First-principles data

Task: estimate the GGA-PBEsol result for CdZn2Al2O6 [R3m].
Answer: heat of formation -2.0 eV atom⁻¹

Task: estimate the MACE-MPA-0 (machine-learned potential) result for LiLaSb2O7 [I-4m2].
Answer: heat of formation -2.1 eV atom⁻¹

Q: What does r2SCAN+rVV10 give for Ti2WMoTe8 [P-6m2] (remark: doubtful: it includes the strain energy of another functional's geometry)?
A: The heat of formation is -0.4 eV atom⁻¹.

Task: estimate the PBE+D3(BJ) result for WNbS2Se2 [P3m1].
Answer: heat of formation -0.9 eV atom⁻¹